DFT results

orthorhombic BiMnO4(010) surface in Cmmm, 13.5 Å thick | r²SCAN | surface energy: 0.7 J/m²
K2LaO6At in Fm-3m, (110) surface, 6.1 Å film | HSE | ionization energy: 6.6 eV
YRh7 in Fm-3m | SOGGA | density of states within about 0.4 eV of the Fermi level: 0.989 states/eV per atom
AgAuMg2, (110)-oriented slab, ~9 Å thick, outermost Ag replaced by Pd | TM (remark: doubtful: the k-mesh, or the interpolation on it, may be too coarse) | work function: 4.1 eV
Pb5Se4Te in I4/mmm, (001) surface, 15.4 Å film | HSE | electron affinity: 3.7 eV
hexagonal Sn3Ni in P63/m | r²SCAN | lattice constant a: 7.105 Å | lattice constant c: 3.986 Å | density: 7.906 g/cm³ | mean distance to the nearest neighbour: 2.723 Å | shortest distance between two atoms: 2.723 Å
orthorhombic dicadmium stannate (Cd2SnO4) in Pbam | HISS | computed widest gap near the Fermi level: 3.168 eV | computed gap between filled and empty levels: 3.168 eV
rock-salt hafnium(III) nitride, magnesium at the hafnium position (Mg_Hf), 1/27 substitution | vdW-DF-C09 (remark: doubtful: it includes the strain energy of another functional's geometry) | substitution energy: 1.1 eV
monoclinic InSb2S4F in C2/m | rev-vdW-DF2 | volume: 23 Å³ per atom
perovskite yttrium orthoscandate | SevenNet-l3i5+D3(BJ) (machine-learned potential) | formation energy: -3.6 eV per atom
trigonal PtSnSe4 in P-3m1, tungsten at the tin position (W_Sn), 1/4 substitution | r²SCAN+rVV10 | lattice constant a: 3.788 Å | lattice constant c: 11.14 Å | mean distance from the doped site to its 6 nearest neighbours: 2.539 Å | change in volume per atom: -3.487 %
Sn3Ba, (0001)-oriented slab, ~8 Å thick, outermost Sn replaced by Ga | GGA-PBEsol (remark: doubtful) | density of states within about 0.2 eV of the Fermi level: 0.387 states/eV per atom
tetragonal SnAg4Au4 in I4/mmm | WC | density of states within about 0.4 eV of the Fermi level: 0.278 states/eV per atom
rhombohedral Ga4IrRu2Sr in R-3m, neutral vacant strontium site (Va_Sr), 32-atom host supercell | r²SCAN | mean outward shift of the defect site's first shell of neighbours: -0.115 Å | largest shift of a host atom: 0.123 Å
tetragonal Ac2SrS2H4 in I4/mmm, neutral sulfur self-interstitial (S_i), 45-atom host supercell | HSE | computed widest gap near the Fermi level: 2.457 eV | computed gap between filled and empty levels: 2.457 eV
monoclinic V8NbHf3 in Cm, neutral hydrogen in an interstitial position (H_i), 36-site supercell, all Δμ = 0 relative to the elemental phases | BEEF-vdW (remark: doubtful: it includes the strain energy of another functional's geometry) | formation energy: -0.5 eV